With r²SCAN on HSE06 geometries, we obtain for Ge on Si's site next to Ge on Si's site in α-quartz SiO2 (P3221) (charge -1, spin 1/2, about C1 symmetry, nucleus: O with 2 Ge at 1.72 to 1.92 Å, 1.92 Å from the atom with the most spin) (remark: this charge is never the stable one; the sign means little, as η is near 1) a ¹⁷O quadrupole coupling constant of 5.86 MHz. With r²SCAN on HSE06 geometries, we obtain for a nickel-for-indium substitution (NiIn) in c-In2O3 (charge 0, spin 1/2, on the In site with 6 O at a mean 2.18 Å, about Ci symmetry, nucleus: O with 1 Ni at 1.96 Å and 3 In at 2.20 to 2.27 Å, 1.96 Å from the atom with the most spin, mean of 2 alike) a ¹⁷O quadrupole coupling constant of -4.58 MHz and a spin-up minus spin-down electron count in the atom's Voronoi cell of -0.032 electrons. Calculations on Cu on Zn's site next to interstitial H in wurtzite ZnO (P63mc) (charge +1, spin 1/2, about Cs symmetry, nucleus: O with 4 Zn at 1.97 to 1.98 Å, 5.14 Å from the atom with the most spin) with r²SCAN on HSE06 geometries yield a ¹⁷O quadrupole coupling constant of -0.60 MHz and a spin-up minus spin-down electron count in the atom's Voronoi cell of 0.008 electrons. Calculations on Mn on Hf's site in monoclinic HfO2 (P21/c) (charge 0, spin 3/2, about C1 symmetry, nucleus: O with 1 Mn at 1.86 Å and 2 Hf at 2.08 to 2.09 Å, 1.86 Å from the atom with the most spin) with r²SCAN on HSE06 geometries yield a ¹⁷O quadrupole coupling constant of -4.98 MHz and a spin-up minus spin-down electron count in the atom's Voronoi cell of -0.009 electrons.